Calculated properties

aluminum telluride in P61
functional: HSE06
calculated energy band gap: 2.04 eV
experimental value: Al2Te3 (phase not stated): band gap 2.5 eV

InAl2P3 in Cmc21, start: r²SCAN
functional: GW (G0W0 from r²SCAN)
calculated energy band gap: 2.78 eV

AgBi8Sc7(BO3)16 in P-1
functional: r²SCANh
calculated energy band gap: 1.60 eV

Y15AgTi15MoO56 in R-3m
functional: HSE06
calculated energy band gap: 2.38 eV

strontium gallate in I-4
functional: HSE06
calculated energy band gap: 4.85 eV
experimental value: SrGa2O4 (phase not stated): optical gap 4.7 eV (optical absorption)

KDyS2 in R-3m
functional: HSE06
remark: 4f levels left out
calculated energy band gap: 3.27 eV

Ba8ZrTi7O24 in I4mm
functional: G0W0 with spin-orbit coupling
calculated energy band gap: 3.60 eV

ZnIn2(P2S6)2 in P2/c
functional: HSE06
calculated energy band gap: 2.61 eV